Calculated properties

formula, case, functional, length of the shortest adsorbate-to-surface C-Pt bond [Å]
"1,1,1,5,5,5-hexafluoro-2,4-pentanedione (enol tautomer) adsorbed on bare Pt(111)", "molecular adsorbate, areal density 0.94 nm⁻²", rev-vdW-DF2, 2.13